DFT results

When the reaction Si2Cl6 → SiCl3* + SiCl3* (dissociative adsorption; SiCl3 = trichlorosilyl) on Mo(110), with half a layer of O in threefold hollows (2×1) (1.12 nm² cell) is calculated with rev-vdW-DF2//r2SCAN+rVV10 (remark: not checked against measurements), the reaction energy (from the separated reactants to the product) is -1.36 eV.
We ran rev-vdW-DF2 on the reaction Rh(hfac)(CO)2* + O* → Rh(hfac)(CO)* + CO2* on Rh(111) (hfac: hexafluoroacetylacetonate) (remark: this method puts whole depositions too far uphill) and found that its reaction energy (each species adsorbed separately) is 1.03 eV.
When the reaction CHO2* → H* + CO2 at a full inhibitor layer of HCOOH (bound by HCOOH → CHO2* + ½ H2; 5.6 per nm²) on clean TiN (100) facet (1.78 nm² supercell) is calculated with r2SCAN+rVV10 (remark: this method missed its lab check on layers' densities and losses), the reaction energy (to the adsorbed products) is 2.14 eV, the reaction energy (to the separated products) is 2.91 eV and the desorption energy of the gaseous product is 0.77 eV.
When the reaction Ti(N(CH3)2)2Cl* → Ti(N(CH3)2)2* + Cl* on Si-terminated C54-TiSi2(111) is calculated with RPBE//rev-vdW-DF2 (remark: this method puts whole depositions too far uphill), the reaction energy (each species adsorbed separately) is 0.38 eV.
We ran rev-vdW-DF2//r2SCAN+rVV10 on the reaction SiH2CH3* → SiH(CH3)* + H* (decomposition of an adsorbed fragment; the group's H moves to a surface Si atom that is bonded to its site, and its Si atom bonds to a surface Si atom that is bonded to its site) at neighbouring atoms of two dimers in one row (Si-SiH2CH3 and Si-H) on otherwise clean silicon (001)-(2×1) surface (2.36 nm² surface cell) (remark: not checked against measurements; a bare dimer is flat rather than buckled in some state) and found that its reaction energy is -0.11 eV.
When the reaction Al-O + CH3OH → Al-OCH3 + H-O of one molecule with one Al-O bond in amorphous Al2O3 (at one 1.72 Å bond picked for a low product, with the attacked Al bonded to 4 O, and the leaving O to 3 Al at angles of 127° and 148° to the bond) is calculated with r2SCAN+rVV10 (remark: this method missed its lab check on reaction energies; a learned potential made the glass; other bonds change too; the search is unsure in glasses with a metal; the molecule falls apart with no barrier; the attacked bond doesn't fully break), the reaction energy (from the free gas and the empty glass, negative if favourable) is -0.11 eV.
We ran r2SCAN+rVV10//rev-vdW-DF2 on the reaction Mo(CH3NCH2)(N(CH3)2)* → Mo(N(CH3)2)* + CH3NCH2* on Mo/N-terminated β-Mo2N(001) (remark: this method puts whole depositions too far uphill) and found that its reaction energy (each species adsorbed separately) is 0.68 eV.
When the reaction Ru(chd)* → Ru(cyclo[CH2CHCHCHCHCH])* + H* on Ru(10-11) (chd: 1,3-cyclohexadiene) is calculated with RPBE//rev-vdW-DF2 (remark: this method puts whole depositions too far uphill), the reaction energy (each species adsorbed separately) is -0.35 eV.
When the reaction N-H* + Ru(cymene)(chd) → N-Ru(cymene)(chd·H)* (Ru(cymene)(chd) = (1,3-cyclohexadiene)(p-cymene)ruthenium) at a full inhibitor layer of acetic acid (bound by AcOH + NH2* → C2H3O2* + NH3; 4.3 per nm²), less one molecule per cell, on a-Si3N4 with an areal density of 4.3 per nm² for NH2 and 4.3 per nm² for NH (1.16 nm² supercell) is calculated with HSE06-D3(BJ)//r2SCAN+rVV10 (remark: not checked against measurements; a spectator ligand has slipped on or left its metal; its edge-sharing tetrahedra may be unusually reactive; one patch of a glass that a learned potential made; the slab has a lower form), the reaction energy (from the separated reactants to the adsorbed products) is 0.39 eV.
When the reaction W(OH)F4* → WOF4* + H* on W(110) is calculated with optB88-vdW//rev-vdW-DF2 (remark: this method puts whole depositions too far uphill), the reaction energy (each species adsorbed separately) is -0.82 eV.
When the reaction O-H* + Hf(OiPr)4 → O-Hf(OiPr)3* + iPrOH (Hf(OiPr)4 = tetraisopropoxohafnium) at a full inhibitor layer of acetic acid (bound by AcOH + OH* → C2H3O2* + H2O; 3.4 per nm²), less one molecule per cell, on amorphous SiO2 with 4.1 OH/nm² (1.45 nm² supercell) is calculated with optB88-vdW//r2SCAN+rVV10 (remark: not checked against measurements; one patch of a glass that a learned potential made; the separated products may be too high; the slab has a lower form), the reaction energy (from the separated reactants to the separated products) is -1.16 eV.
We ran rev-vdW-DF2 on PF2O* → PF2* + O* on Pt(111) (remark: not checked against measurements) and found that its reaction energy (each species adsorbed separately) is 0.78 eV.
When the reaction Ni(acac)* → Ni* + acac* on Si-terminated NiSi2(111) (acac: acetylacetonate) is calculated with r2SCAN+rVV10//rev-vdW-DF2 (remark: this method puts whole depositions too far uphill), the reaction energy (each species adsorbed separately) is 0.12 eV.
When the reaction CoCp(CO)2* → CoCp(CO)* + CO* on Co(0001) is calculated with optB88-vdW//rev-vdW-DF2 (remark: this method puts whole depositions too far uphill), the reaction energy (each species adsorbed separately) is -0.33 eV.
When the reaction C(CH3)3* → H* + CH2C(CH3)2(g) (β-hydride elimination; the group's β H atom goes to the Ge atom that bore the alkyl) at the two atoms of one dimer (Ge-C(CH3)3 and Ge-H) on H-terminated Si(001)-(2×1) with one monolayer of Ge on top, bare only at the reaction site (2.36 nm² surface cell) is calculated with r2SCAN+rVV10 (remark: not checked against measurements), the reaction energy (to the separated products) is 1.29 eV.
We ran PBE0-D3(BJ) on r2SCAN+rVV10 geometries on the reaction B-C + H2O → B-OH + H-C of one molecule with one B-C bond in SiBCN glass (H atomic fraction 8%, model stoichiometry Si28B24N54C8H10) (average of 3 typical bonds) (remark: the same calculation in r2SCAN+rVV10 missed its lab check on reaction energies; the glass is a bond-switching model; this glass's gap and easiest reactions may be those of defects; many such bonds gave no path) and found that its reaction energy (from the free gas and the empty glass, negative if favourable) is -0.26 eV.